crystal, space group, case, expt., functional, result
intermetallic EuZnIn, "Pnma, #62", -, -, r2SCAN, shear modulus 30 GPa; elastic modulus (E) 73 GPa
In1 P1 S1 Si1, "R3m, #160", -, -, "HSE06 with spin-orbit coupling where it matters, over all directions", electron band mass 0.37 mₑ
F1 N1 O4 S1, "R3m, #160", -, -, BSE on r2SCAN, N K-edge linear dichroism 25.21 Mb; Bethe-Salpeter exciton binding energy Eb of the first N 1s absorption peak 5.1 eV
Al3 Ga2 I9 S1, "P-1, #2", -, -, HSE06, computed direct band gap 3.13 eV
K3InP2 (potassium indium phosphide), "Ibam, #72", -, -, r2SCAN+rVV10, computed direct band gap 1.24 eV
SrPbTi2O6 (strontium lead titanium oxide), "I4mm, #107", -, Pb0.5Sr0.5TiO3 (alloy): optical gap = 3.55 eV (film), HSE06, computed direct band gap 3.57 eV; computed Eg (with SOC) 3.17 eV
intermetallic Os2TaIn, "Fm-3m, #225", -, -, r2SCAN+rVV10, computed VBM–CBM gap 0.0 eV
NaLi2In3Se3S3, Cm, -, -, r2SCAN+rVV10, magnetic moment 0.0 μB per atom
CoBe4B, R3m, -, -, r2SCAN, magnetic moment 0.0 μB per atom
S1 Se5, "C2, #5", "temperature: 600, bands: hse06, carriers: holes, doping: 19", -, phonons at Γ and the response to a field (r2SCAN), "relative permittivity εr (static, AMSET input) 7.7; effective polar-optical-phonon (POP) energy 16 meV"
Hg3UO6 (mercury uranium oxide), "R-3, #148", temperature: 300, -, "Boltzmann equation in PET-OMat, on a structure that the potential relaxed and DFT didn't", wave-like tunneling fraction of κL at room temperature from the Boltzmann transport equation with a machine learning potential 27.16 %; 4ph share of the total scattering rate of heat-carrying phonons at room temperature (phonon BTE with an ML potential) 16.1 %; phonon MFP at 50% of cumulative κL at room temperature from the Boltzmann transport equation with an MLIP 8.6 nm; κph(300 K) along a from Boltzmann transport with a machine-learned force field 1.07 W/mK; lattice thermal conductivity κb at room temperature from BTE calculations with an ML potential 1.07 W/mK; lattice thermal conductivity κL in the c direction at room temperature from the phonon BTE with a machine learning interatomic potential 0.64 W/mK
Rb1 Si1 Te4 Tl1 Zn1, "I222, #23", (110) slab, -, r2SCAN, surface energy σ 0.1 J/m²
Ba1 Hf1 Nb7 O24 Rb7, "R3m, #160", -, -, r2SCAN, low-frequency dielectric constant 31
Cu5HgSn2Te4Se4, P2, -, -, r2SCAN, magnetic moment 0.0 μB per atom
MgNb2O4, Pnnm, -, -, HSE06, computed direct band gap 2.28 eV; computed Eg (with SOC) 2.18 eV; theoretical density 5.89 g/cm3; E_hull (compound itself excluded from the hull) -8 meV per atom
SrHfV2O8 (strontium hafnium vanadium oxide), "P-1, #2", -, -, r2SCAN, theoretical density 5.69 g/cm3; E_hull (compound itself excluded from the hull) 35 meV per atom; cohesion energy 6.40 eV atom⁻¹
PtBe5, F-43m, -, -, r2SCAN, theoretical density 7.53 g/cm3; E_hull (compound itself excluded from the hull) -144 meV per atom; cohesion energy 4.60 eV atom⁻¹
La2AlO4 (lanthanum aluminum oxide), "I4/mmm, #139", (001) slab, -, r2SCAN, surface energy σ 1.0 J/m²
La2TiNbO3N3, R3, (01-12) surface, -, r2SCAN, surface energy σ 1.5 J/m²
Ca5 N6 Si2, "C2/m, #12", -, -, r2SCAN, bulk modulus 104 GPa
Lu2Cu2O5 (lutetium copper oxide), "Pna21, #33", -, -, r2SCAN, shear modulus 59 GPa; elastic modulus (E) 155 GPa
Na4CdP2 (sodium cadmium phosphide), "C2, #5", -, -, HSE06, computed direct band gap 1.21 eV
wurtzite-derived Zn2PN3, -, -, -, r2SCAN, computed direct band gap 3.85 eV
intermetallic W5Mo, "P-3m1, #164", (01-11) slab, -, r2SCAN+rVV10, work function Φ 4.3 eV